Computed values

the reaction MoCl2* → MoCl* + Cl* on Mo(321) by rev-vdW-DF2 (remark: this method missed its lab check) => intrinsic activation energy of the surface step, from the adsorbed reactant 0.17 eV
bare monoclinic ZrO2(-111), C atom (in C6H18HfN3; bonded to 3 H and N; one of 6 alike) of the adsorbed product of the step Hf(NMe2)4 → Hf(NMe2)3* + NMe2*, coverage 0.75 per nm² by HSE06 ΔSCF on r2SCAN+rVV10 geometries (remark: not checked against measurements; the product may have lower forms) => C 1s binding energy shift relative to C bonded to 3 H and one N in gas-phase TDMAH -0.21 eV
bare tungsten(110), reaction Hf(OtBu)4 → C16H35HfO4* + H* (by C-H scission; Hf(OtBu)4 = tetrakis(tert-butoxo)hafnium) at a full inhibitor layer of butanethiol (bound by BuSH → C4H9* + S* + ½ H2; 2.7 per nm²), 1.48 nm² of surface per supercell by r2SCAN+rVV10 (remark: an unconfirmed saddle; the inhibitors move aside, over an unknown barrier) => length of the reacting C–H bond in the transition-state structure 1.68 angstrom, length of the reacting H–W bond in the transition-state structure 1.84 angstrom, length of the reacting C–W bond in the transition-state structure 2.41 angstrom
the reaction COOH* → CO* + OH* on Si-terminated tetragonal WSi2(112) by r2SCAN+rVV10//rev-vdW-DF2 (remark: the same calculation in rev-vdW-DF2 missed its lab check) => intrinsic activation energy of the surface step, from the adsorbed reactant 0.92 eV
amorphous In-Ga-Zn oxide (In:Ga:Zn = 1:2:1), Ga atom (bonded to 4 O at 1.87 to 1.92 Å), defect-free, quenched sample 4 by r²SCAN (remark: such values missed their lab check; a learned potential made the glass) => ⁷¹Ga quadrupolar coupling constant C_Q -11.9 MHz, quadrupole asymmetry parameter η 0.63
amorphous In-Ga-Zn oxide (In:Ga:Zn = 2:1:3), Zn atom (bonded to 4 O; to 5 O without the defect; 2.25 Å from the defect) at interstitial H (charge +1; as a hydroxyl; nearest metals Zn at 2.3 Å, Zn at 2.3 Å, Zn at 2.7 Å, Zn at 2.7 Å and Ga at 2.8 Å) by r²SCAN (remark: such values missed their lab check; a learned potential made the glass) => ⁶⁷Zn quadrupolar coupling constant C_Q 17.8 MHz, quadrupole asymmetry parameter η 0.21
Si-rich hydrogenated amorphous silicon nitride (a-SiN:H, 13 at.% H, Si₅₂N₅₆H₁₆ supercell), reaction Si-Si + HF → Si-F + H-Si of one molecule with one Si-Si bond, at a single typical bond 2.41 Å long, where the attacked atom has 1 Si–H, 2 Si–N and 1 Si–Si bonds and the leaving atom has 3 Si–N and 1 Si–Si, its back-bonds at 107°, 110° and 111° to the reacting bond by PBE0-D3(BJ) on r2SCAN+rVV10 geometries (remark: barely checked against measurements; the glass is a bond-switching model; other bonds change too; probably about 0.2 eV too low, to judge by coupled cluster on molecules) => TS energy (relative to the isolated molecule and bare glass) 1.66 eV, transition-state energy above the molecule's lowest state beside the bond 1.66 eV
IrF₆ on the (111) surface of iridium precovered with 5.8 fluorine atoms per nm², slab area 1.03 × 10⁻¹⁴ cm² per cell by rev-vdW-DF2 => shortest F-Ir distance (adsorbate F, surface Ir) 2.11 angstrom, longest Ir–F bond in the adsorbed species 2.01 angstrom